Computed values

We ran DFT-HSE06 on an ultrathin sheet of AsB (space group #42) (3-layer stack) and found that its EA is 4.22 eV.

When Nb substituting for Zr in ZrTiN2 (space group R-3m) (1 in 7) is calculated with DFT-PBE, the DOS within ~0.4 eV of E_F is 0.379 states/eV per atom.

When an ultrathin sheet of B₄N₃P (space group #166) (5-layer stack) is calculated with HSE06@PBE (remark: doubtful), the EA is 2.78 eV.

We ran PBE+D3(BJ) on the (112̄0) surface of Ge₂PbSi (space group #160) (film thickness 4.2 Å) and found that its calculated direct gap E_g,dir is 0.652 eV.

We ran PBE+D3(BJ) on the (110) surface of antifluorite Mg₂Sn (film thickness 7.1 Å) and found that its WF is 4.10 eV.

When Sn_Sc (site 2 of 4) in InN₇Sc₄Y₂ (space group #107) (12.5% Sn doping) is calculated with DFT-r2SCAN, the calculated energy separation between the highest filled and lowest empty states is 0.000 eV.

When Ag₂CdIN (space group #123) is calculated with DFT-PBE, the calculated E_gap is 0.00 eV.

When a neutral La vacancy in LaCr2BO6 (space group R32) (40-atom cell) is calculated with DFT-PBE, the mean outward relaxation of the nearest neighbours around the defect is -0.383 Å and the largest host-atom relaxation distance is 0.499 Å.

When Hf₃O₈Zr (space group #121) is calculated with SevenNet-0 (machine-learned potential), the V/N is 11.4 A^3/atom.

We ran BLYP on the (110) surface of zinc-blende GeSi (H-terminated 7.9 Å slab) and found that its EA is 3.13 eV.

When the (0001) surface of corundum-type In2O3 (space group R-3c) (9.7 Å film) is calculated with HSE06@PBE, the EA is 4.83 eV. As measured, In2O3 (Ia-3) has an electron affinity of 4.5 eV.

We ran DFT-PBE on a (110) film of MnCoPtNi (about 8 Å thick (on the ordered crystal's own axes)) and found that its DOS within ~0.2 eV of E_F is 1.081 states/eV per atom, its spin polarization P close to the Fermi level is -38.96 % and its largest local spin magnetic moment μ_spin is 3.707 μ_B.